| Formula | Space group | System | Functional | Remark | Substitutional energy [eV] |
|---|---|---|---|---|---|
| bismuth(III) sulfide | - | Br_S defect (3-fold site) in a sheet, 1 in every 18 substituted | DFT-LDA | doubtful: it includes the strain energy of another functional's geometry | -0.38 |
| Sn2Si3C5 | P3m1 | B substituting for C (site 5 of 5), 1 in 15 | AM05 | doubtful: it includes the strain energy of another functional's geometry | 1.18 |
| cubic Laves phase V2Hf | - | W_V defect, 1 in every 16 substituted | r²SCAN | - | -0.74 |
| rock-salt titanium monocarbide | Fm-3m | Sc_Ti defect, 1 in every 16 substituted | r²SCAN | - | 1.33 |
| SnSi3 | R-3m | In_Sn defect, 1 in every 8 substituted | r²SCAN+SOC | doubtful: it includes the strain energy of another functional's geometry | 0.27 |
| perovskite cesium cadmium fluoride | - | Hg_Cd defect, 1 in every 8 substituted | PET-OMat-S (machine-learned potential) | - | 2.35 |
| MoNbTe4 | P-6m2 | W substituting for Mo, 1 in 4 | rev-vdW-DF2 | - | 0.60 |
| Sc3GaO6 | R-3 | Zr_Sc defect (site 1 of 2), 1 in every 12 substituted | GGA-PBE | - | 1.88 |
| NbMoSe4 | P-6m2 | Fe_Mo defect, 1 in every 4 substituted | GGA-PBE | doubtful: it includes the strain energy of another functional's geometry | 2.37 |
| Ge2Si3 | C2/m | Ga_Si defect (next to 4 Ge), 1 in every 18 substituted | MS2 | doubtful: it includes the strain energy of another functional's geometry | 0.47 |
| TiZrS4 | P-3m1 | Nb_Zr defect, 1 in every 4 substituted | PET-OMat-S+D3(BJ) (machine-learned potential) | - | 1.56 |
| Al3InN4 | Pm-3m | Ti substituting for In, 1 in 4 | GGA-PBE | - | -4.25 |
| Mn2MgTe3 | P-3m1 | Cu_Mn defect (next to 1 Mg, 1 Mn and 6 Te), 1 in every 12 substituted | PET-OMat-S (machine-learned potential) | - | 0.21 |
| Co3GdB2 | P6/mmm | C_B defect, 1 in every 12 substituted | PET-OMat-S (machine-learned potential) | - | 1.04 |
| TaAlCSi | R3m | Sb_Si defect, 1 in every 7 substituted | revTPSS | doubtful: it includes the strain energy of another functional's geometry | 0.52 |
| WMoN2 | P3m1 | Cr_W defect (site 1 of 2), 1 in every 8 substituted | PET-OMat-S (machine-learned potential) | - | -0.41 |